Calculated properties

Within DFT (PBEsol), W substituting for La (WLa) (site 1 of 2) in cubic La2O3 (site fraction 1/16) (remark: doubtful: differences from other cells or methods may come from unequal k-meshes, smearings or other settings) is found to have a largest local spin magnetic moment μ_spin of 1.427 μB. The (100) face of potassium palladium hydride (KPdH) (Cmcm, #63) (t_film = 10.9 Å) was studied in vdW-DF2, where its VBM depth below vacuum equals 3.49 eV.